Computed values

crystal	system	method	remark	excess stress per face along the cell's 5.14 Å edge (positive if tensile) [N/m]	excess stress per face perpendicular to the cell's 5.14 Å edge (positive if tensile) [N/m]	magnitude of the shear excess stress per face along the cell's 5.14 Å edge [N/m]
free-standing (101) slab of polar orthorhombic (Pca21) ZrO2 with 8 cation layers	biaxially strained by +1.5%, bare surfaces, polar axis [001]	r2SCAN+rVV10	not checked against measurements; includes the effect of the field from its faces' net charge; it may have no barrier to the lower form; only metastable	-3.61	1.52	0.52